DFT results

clean (110) surface of tungsten, surface W atom (bonded to 10 W, and to C and Al of the adsorbate; 0.1 Å above the adsorbate-free surface's top heavy atom) beside intact adsorbed AlMe2(OiPr), θ = 0.88 nm⁻² | r²SCAN+rVV10 (remark: at best metastable, as a reacted form is lower) | lower end of the W–W bond-length range: 2.73 angstrom | longest W–W bond length: 3.22 angstrom | d(W–C_ads): 2.50 angstrom | d(W–Al_ads): 2.79 angstrom